* trigonal BaCoO$_{2}$ (P3$_{1}$21): r2SCAN+rVV10 density ρ 5.81 g/cc, energy above the convex hull of competing phases 28 meV/atom, cohesive energy per atom 5.27 eV atom⁻¹
* Ta5Mo4Mn (C2/m): r²SCAN density ρ 13.60 g/cc, energy above the convex hull of competing phases 29 meV/atom, cohesive energy per atom 6.71 eV atom⁻¹, density of states at the Fermi level 0.54 per eV per atom
* tetragonal MgNi$_{2}$Pt$_{9}$ (P4/mmm): r²SCAN density ρ 18.04 g/cc, energy above the convex hull of competing phases 13 meV/atom, cohesive energy per atom 5.45 eV atom⁻¹, density of states at the Fermi level 1.04 per eV per atom
* hexagonal BaMg$_{2}$Au$_{3}$ (P6/mmm): r²SCAN density ρ 9.35 g/cc, energy above the convex hull of competing phases 100 meV/atom, cohesive energy per atom 3.21 eV atom⁻¹, density of states at the Fermi level 0.46 per eV per atom
* rhombohedral HgCdTe$_{2}$ (R3m): r2SCAN+rVV10 density ρ 6.80 g/cc, energy above the convex hull of competing phases 4 meV/atom, cohesive energy per atom 2.10 eV atom⁻¹
* rhombohedral K$_{2}$Mg(CO$_{3}$)$_{2}$ (R-3m): r2SCAN+rVV10 density ρ 2.88 g/cc, energy above the convex hull of competing phases -15 meV/atom, cohesive energy per atom 5.38 eV atom⁻¹; vs measured: density 2.671 g/cm³ (single crystal)
* orthorhombic Y$_{2}$NiGaSn$_{5}$ (Amm2): PBEsol density ρ 7.19 g/cc, energy above the convex hull of competing phases 57 meV/atom, density of states at the Fermi level 0.39 per eV per atom
* rhombohedral CuSiAsTe (R3m): r2SCAN+rVV10 density ρ 5.28 g/cc, energy above the convex hull of competing phases 96 meV/atom, cohesive energy per atom 3.64 eV atom⁻¹, density of states at the Fermi level 0.24 per eV per atom
* TaNi6Al (P63/mmc): revTPSS density ρ 10.26 g/cc, density of states at the Fermi level 0.16 per eV per atom
* tetragonal TaPt$_{12}$Sn$_{3}$ (P4/mmm): r²SCAN density ρ 18.46 g/cc, energy above the convex hull of competing phases 9 meV/atom, cohesive energy per atom 5.82 eV atom⁻¹, density of states at the Fermi level 0.20 per eV per atom
* tetragonal KTlSnSe$_{5}$ (I4/mcm): r2SCAN+rVV10 density ρ 5.71 g/cc, energy above the convex hull of competing phases 14 meV/atom, cohesive energy per atom 3.08 eV atom⁻¹
* rhombohedral Ni$_{3}$Bi$_{2}$Se$_{2}$ (R-3m): r2SCAN+rVV10 density ρ 9.58 g/cc, cohesive energy per atom 3.78 eV atom⁻¹, density of states at the Fermi level 0.422 per eV per atom; vs measured: Ni3Bi2Se2 (Bi2Ni3S2 type (parkerite), C2/m): density 9.21 g/cm³ (single crystal, X-ray density, X-ray diffraction)
* orthorhombic TaV$_{2}$O (Cmcm), no spin: r²SCAN density ρ 10.30 g/cc, cohesive energy per atom 5.65 eV atom⁻¹, density of states at the Fermi level 0.69 per eV per atom
* tetragonal Al$_{2}$SeO$_{6}$ (P4$_{2}$/mnm): r²SCAN density ρ 4.76 g/cc, energy above the convex hull of competing phases 34 meV/atom, cohesive energy per atom 5.06 eV atom⁻¹
* tetragonal Zr$_{8}$Si$_{7}$O$_{28}$(SeO$_{4}$) (I-4), no spin: PBE0 density ρ 5.27 g/cc
* Ba2Ca3Mg2 (Cmmm): PBEsol density ρ 2.62 g/cc, energy above the convex hull of competing phases 44 meV/atom, density of states at the Fermi level 1.12 per eV per atom
* Ag16Zn8MoSi7O32 (P1): r2SCANh density ρ 5.96 g/cc, energy above the convex hull of competing phases 61 meV/atom
* orthorhombic HoThCo$_{4}$ (Pmmm): r²SCAN density ρ 9.74 g/cc, energy above the convex hull of competing phases 38 meV/atom, density of states at the Fermi level 0.56 per eV per atom
* hexagonal La$_{5}$Sn$_{3}$ (P6$_{3}$/mcm): r2SCAN+rVV10 density ρ 6.37 g/cc, energy above the convex hull of competing phases 8 meV/atom, cohesive energy per atom 4.78 eV atom⁻¹, density of states at the Fermi level 0.56 per eV per atom
* Hf2AlN MAX phase (P63/mmc): LDA density ρ 10.98 g/cc, energy above the convex hull of competing phases 6 meV/atom, density of states at the Fermi level 0.33 per eV per atom
* tetragonal TiW$_{8}$ (I4/mmm): r²SCAN density ρ 17.67 g/cc, energy above the convex hull of competing phases 0 meV/atom, cohesive energy per atom 7.66 eV atom⁻¹, density of states at the Fermi level 0.31 per eV per atom
* rhombohedral InAl$_{16}$Sb$_{15}$O$_{48}$ (R3): optB86b-vdW density ρ 4.64 g/cc, energy above the convex hull of competing phases 36 meV/atom
* orthorhombic La$_{3}$CO$_{2}$ (Immm): r²SCAN density ρ 6.93 g/cc, energy above the convex hull of competing phases -3 meV/atom, cohesive energy per atom 6.35 eV atom⁻¹, density of states at the Fermi level 0.26 per eV per atom
* zinc-blende TlP: r²SCAN density ρ 7.08 g/cc, cohesive energy per atom 2.59 eV atom⁻¹, density of states at the Fermi level 0.006 per eV per atom